First-principles data

Compound & Case & Method & Magnetic moment within the Cu's atomic spheres (at 87.12 fs) [μB] & Magnetic moment within the Cu's atomic spheres (at 105.53 fs) [μB] & Magnetic moment within the Cu's atomic spheres (at 123.95 fs) [μB] & Magnetic moment within the Cu's atomic spheres (at 150.29 fs) [μB] & Magnetic moment within the Cu's atomic spheres (at 181.55 fs) [μB] \\
\hline
(111)-oriented copper with 9.1 × 10¹⁴ chlorine atoms/cm² added to its bare surface & recoil ejection of Cu from the surface, single MD trajectory, 7.485 eV outward normal recoil of Cu (9 Cu-Cu, 3 Cu-Cl surface bonds, depth 1.60 Å below the top atom), cell area 0.66 nm², 0 K & r2SCAN molecular dynamics & 0.00 & 0.00 & 0.00 & 0.16 & 0.23 \\